DFT results

PBE0-D3(BJ)//ωB97X-D3(BJ) run on gas-phase dissociation TeH(OEt) → TeH + OEt (remark: not checked against measurements; a structure keeps a stray imaginary mode) finished: BDE at 0 K = 1.86 eV
r2SCAN-D4//ωB97X-D3(BJ) run on the gas-phase dissociation MgEt(OH) → Mg(OH) + C2H5 (remark: not checked against measurements) finished: BDE at 0 K = 2.09 eV
ωB97M-V//ωB97X-D3(BJ) run on Ge(NCO)3 + NCO dissociation channel of the isolated Ge(NCO)4 molecule (remark: not checked against measurements) finished: BDE at 0 K = 4.09 eV
B2GP-PLYP-D3(BJ)//ωB97X-D3(BJ) run on the gas-phase dissociation GaMe(NMe2) → GaMe + NMe2 (remark: not checked against measurements) finished: BDE at 0 K = 1.63 eV
B2GP-PLYP-D3(BJ)//ωB97X-D3(BJ) run on the gas-phase dissociation Si(CH2Ph)(OMe)3 → Si(OMe)3 + CH2Ph (remark: not checked against measurements; spin-contaminated) finished: BDE at 0 K = 3.74 eV
PBE0-D3(BJ)//ωB97X-D3(BJ) run on AsH2 + NH2 dissociation channel of the isolated AsH2(NH2) molecule (remark: not checked against measurements) finished: BDE at 0 K = 2.64 eV
B2GP-PLYP-D3(BJ)//ωB97X-D3(BJ) run on removal of one chlorine atom from an isolated HfCl(NH2)2 molecule to leave Hf(NH2)2 (remark: not checked against measurements; the spin-orbit correction may lower a closed shell slightly too much) finished: BDE at 0 K = 5.21 eV
PBE0-D3(BJ)//ωB97X-D3(BJ) run on gas-phase dissociation ZnCl(OtBu) → ZnCl + OtBu (remark: not checked against measurements) finished: BDE at 0 K = 3.44 eV
PBE0-D3(BJ)//ωB97X-D3(BJ) run on the gas-phase dissociation TiClBr → TiCl + Br (remark: not checked against measurements) finished: BDE at 0 K = 4.31 eV
r2SCAN-D4//ωB97X-D3(BJ) run on gas-phase dissociation SiMeEt → SiEt + CH3 (remark: not checked against measurements) finished: BDE at 0 K = 2.91 eV
PBE0-D3(BJ)//ωB97X-D3(BJ) run on gas-phase dissociation HfCp2H → HfCpH + Cp (remark: not checked against measurements; a ground state's spin is unsure; a structure keeps a stray imaginary mode) finished: BDE at 0 K = 4.86 eV
ωB97M-V//ωB97X-D3(BJ) run on gas-phase dissociation Ir(hfac)(CO) → Ir(CO) + hfac, hfac: hexafluoroacetylacetonato (remark: not checked against measurements) finished: BDE at 0 K = 3.67 eV
B2GP-PLYP-D3(BJ)//ωB97X-D3(BJ) run on the gas-phase dissociation BaCl2 → BaCl + Cl (remark: not checked against measurements) finished: BDE at 0 K = 4.86 eV
PBE0-D3(BJ)//ωB97X-D3(BJ) run on the gas-phase dissociation CH2SiH3 → SiH2CH2 + H, parent molecule: silylmethyl radical (remark: not checked against measurements) finished: BDE at 0 K = 2.42 eV
B2GP-PLYP-D3(BJ)//ωB97X-D3(BJ) run on removal of one fluorine atom from an isolated NbFCl4 molecule to leave NbCl4 (remark: not checked against measurements) finished: BDE at 0 K = 4.58 eV
r2SCAN-D4//ωB97X-D3(BJ) run on gas-phase dissociation AlMe2(NSi2H6) → AlMe(NSi2H6) + CH3 (remark: not checked against measurements) finished: BDE at 0 K = 3.27 eV
PBE0-D3(BJ)//ωB97X-D3(BJ) run on gas-phase dissociation SiMe(NC4H8) → Si(NC4H8) + CH3, ligand: pyrrolidino (remark: not checked against measurements) finished: BDE at 0 K = 2.99 eV
B2GP-PLYP-D3(BJ)//ωB97X-D3(BJ) run on gas-phase dissociation ZrF4(py) → ZrF3(py) + F, py: pyridine (remark: not checked against measurements) finished: BDE at 0 K = 6.68 eV
r2SCAN-D4//ωB97X-D3(BJ) run on gas-phase reaction (GaI3)2 → 2 GaI3 (remark: not checked against measurements) finished: BDE at 0 K = 0.73 eV
CCSD(T)//ωB97X-D3(BJ) run on gas-phase dissociation Re(OMe) → Re + OCH3 (remark: not checked against measurements) finished: BDE at 0 K = 2.72 eV
r2SCAN-D4//ωB97X-D3(BJ) run on vapor-phase CH2=NH splitting into neutral HCNH and H fragments, parent molecule: methanimine (remark: not checked against measurements) finished: BDE at 0 K = 3.87 eV
ωB97M-V//ωB97X-D3(BJ) run on gas-phase dissociation PhCF3 → C7H5F2 (SMILES F[C](F)c1ccccc1) + F, parent molecule: trifluoromethylbenzene (remark: not checked against measurements) finished: BDE at 0 K = 5.09 eV
r2SCAN-D4//ωB97X-D3(BJ) run on removal of one hydrogen atom from an isolated GeHI3 molecule to leave GeI3 (remark: not checked against measurements) finished: BDE at 0 K = 2.78 eV
B2GP-PLYP-D3(BJ)//ωB97X-D3(BJ) run on gas-phase dissociation Mo(EtCp)(CO) → Mo(EtCp) + CO (remark: not checked against measurements; spin-contaminated) finished: BDE at 0 K = 2.64 eV